DFT results

PBEsol predicts that C2 Mo1 Si1 (space group P3m1, No. 156) (+3% biaxial strain parallel to (10-10), zero out-of-plane strain) has a calculated band-gap energy of 0.00 eV.
PBEsol predicts that Al2 C1 S1 (space group R3m, No. 160) has a calculated band-gap energy of 0.75 eV.